Simulation summary

Within r²SCAN, La₂CoIr [#38] is found to have a mean Bader charge (La) of 1.26 e, a mean Bader charge (Co) of -0.79 e and a mean Bader charge (Ir) of -1.72 e. Sn₄SbTe₇ [#164] was studied in r2SCAN+rVV10, where its mean Bader charge (Sn) equals 0.70 e, its mean Bader charge (Sb) equals 0.58 e and its mean Bader charge (Te) equals -0.48 e. Within r²SCAN, CoMnFeS₄ [#91] is found to have a mean Bader charge (Co) of 0.87 e, a mean Bader charge (Mn) of 1.32 e, a mean Bader charge (Fe) of 1.25 e and a mean Bader charge (S) of -0.86 e. Within r²SCAN, MnFeRuSi [#216] is found to have a mean Bader charge (Mn) of 0.68 e, a mean Bader charge (Fe) of -0.02 e, a mean Bader charge (Ru) of -0.90 e and a mean Bader charge (Si) of 0.25 e. Li₂BaCl₄ [#122] was studied in r2SCAN+rVV10, where its mean Bader charge (Li) equals 0.90 e, its mean Bader charge (Ba) equals 1.61 e and its mean Bader charge (Cl) equals -0.85 e. Ca₄InGa₂ [#166] was studied in r²SCAN, where its mean Bader charge (Ca) equals 1.28 e, its mean Bader charge (In) equals -1.03 e and its mean Bader charge (Ga) equals -2.04 e. Within r2SCAN+rVV10, C₈H₄BrNO₃ [#33] is found to have a mean Bader charge (C) of 0.52 e, a mean Bader charge (H) of 0.22 e, a mean Bader charge (O) of -1.20 e, a mean Bader charge (N) of -1.36 e and a mean Bader charge (Br) of -0.07 e. Within r²SCAN, La₂YPd₂ [#127] is found to have a mean Bader charge (La) of 1.20 e, a mean Bader charge (Y) of 0.87 e and a mean Bader charge (Pd) of -1.63 e. Within r²SCAN, Cs2Ge4O7 [P-3m1] is found to have a mean Bader charge (Cs) of 0.87 e, a mean Bader charge (Ge) of 1.90 e and a mean Bader charge (O) of -1.33 e. Sr2Pt3AgSi4 [P-4m2] was studied in r²SCAN, where its mean Bader charge (Sr) equals 1.39 e, its mean Bader charge (Pt) equals -1.60 e, its mean Bader charge (Ag) equals -0.32 e and its mean Bader charge (Si) equals 0.59 e. Within r2SCAN+rVV10, La2Te [Cmcm] is found to have a mean Bader charge (La) of 0.78 e and a mean Bader charge (Te) of -1.55 e. Within r²SCAN, V₃Ag [#65] is found to have a mean Bader charge (V) of 0.18 e and a mean Bader charge (Ag) of -0.55 e. KAuI₂Br₂ [#14] was studied in r2SCAN+rVV10, where its mean Bader charge (K) equals 0.87 e, its mean Bader charge (Au) equals 0.31 e, its mean Bader charge (I) equals -0.20 e and its mean Bader charge (Br) equals -0.39 e. Within r2SCAN+rVV10, Sr₂Rh₃Bi₄ [#69] is found to have a mean Bader charge (Sr) of 1.39 e, a mean Bader charge (Rh) of -0.67 e and a mean Bader charge (Bi) of -0.19 e. Within r²SCAN, La₃Zn₂ [#123] is found to have a mean Bader charge (La) of 0.77 e and a mean Bader charge (Zn) of -1.15 e. NiPt₂Au [#166] was studied in r²SCAN, where its mean Bader charge (Ni) equals 0.51 e, its mean Bader charge (Pt) equals -0.25 e and its mean Bader charge (Au) equals -0.01 e. Within r²SCAN, Y3ZnGa3Ge2 [P-62m] is found to have a mean Bader charge (Y) of 1.57 e, a mean Bader charge (Zn) of -0.45 e, a mean Bader charge (Ga) of -0.42 e and a mean Bader charge (Ge) of -1.50 e. CaNiAl [#62] was studied in r²SCAN, where its mean Bader charge (Ca) equals 1.29 e, its mean Bader charge (Ni) equals -1.98 e and its mean Bader charge (Al) equals 0.70 e. Zr3Pd4Bi4 [I-42m] was studied in r²SCAN, where its mean Bader charge (Zr) equals 1.65 e, its mean Bader charge (Pd) equals -1.01 e and its mean Bader charge (Bi) equals -0.22 e. YAgGa [#187] was studied in r²SCAN, where its mean Bader charge (Y) equals 1.68 e, its mean Bader charge (Ag) equals -1.00 e and its mean Bader charge (Ga) equals -0.68 e. Within r2SCAN+U, CaBiNiO5 [P21/c] is found to have a mean Bader charge (Ca) of 1.64 e, a mean Bader charge (Bi) of 2.54 e, a mean Bader charge (Ni) of 1.55 e and a mean Bader charge (O) of -1.15 e. Within r2SCAN+rVV10, Y₂CBr₂ [#164] is found to have a mean Bader charge (Y) of 1.89 e, a mean Bader charge (C) of -2.31 e and a mean Bader charge (Br) of -0.73 e. Ca₂MgScSe₄ [#10] was studied in r²SCAN, where its mean Bader charge (Ca) equals 1.45 e, its mean Bader charge (Mg) equals 1.69 e, its mean Bader charge (Sc) equals 1.66 e and its mean Bader charge (Se) equals -1.56 e. La₂Ni₃AlGe₄ [#115] was studied in r²SCAN, where its mean Bader charge (La) equals 1.50 e, its mean Bader charge (Ni) equals -0.46 e, its mean Bader charge (Al) equals 1.61 e and its mean Bader charge (Ge) equals -0.81 e. Within r²SCAN, Li₂YBiS₄ [#10] is found to have a mean Bader charge (Li) of 0.91 e, a mean Bader charge (Y) of 2.02 e, a mean Bader charge (Bi) of 1.39 e and a mean Bader charge (S) of -1.31 e. CaGa₂Si₂ [#164] was studied in r²SCAN, where its mean Bader charge (Ca) equals 1.39 e, its mean Bader charge (Ga) equals 0.23 e and its mean Bader charge (Si) equals -0.93 e. Within r²SCAN, CaTaIr [#129] is found to have a mean Bader charge (Ca) of 1.37 e, a mean Bader charge (Ta) of 1.19 e and a mean Bader charge (Ir) of -2.56 e. Within r²SCAN, Ca₂Pt₄Ga₃Sb [#115] is found to have a mean Bader charge (Ca) of 1.48 e, a mean Bader charge (Pt) of -1.23 e, a mean Bader charge (Ga) of 0.53 e and a mean Bader charge (Sb) of 0.37 e. C₁₉H₁₈O₃ [#2] was studied in r2SCAN+rVV10, where its mean Bader charge (C) equals 0.14 e, its mean Bader charge (H) equals 0.05 e and its mean Bader charge (O) equals -1.19 e. Within r2SCAN+U, Cs2UBr4F2 [C2/m] is found to have a mean Bader charge (Cs) of 0.88 e, a mean Bader charge (U) of 2.51 e, a mean Bader charge (Br) of -0.71 e and a mean Bader charge (F) of -0.71 e. HfPdAuZn [#216] was studied in r²SCAN, where its mean Bader charge (Hf) equals 1.84 e, its mean Bader charge (Pd) equals -0.92 e, its mean Bader charge (Au) equals -1.23 e and its mean Bader charge (Zn) equals 0.31 e. Within r²SCAN, YAu₂Zn₂ [#139] is found to have a mean Bader charge (Y) of 1.85 e, a mean Bader charge (Au) of -1.26 e and a mean Bader charge (Zn) of 0.33 e.